According to MS0, MgAg6Al (P-6m2) (remark: doubtful: it includes the strain energy of another functional's geometry) has a ΔE_f of -0.18 eV atom⁻¹.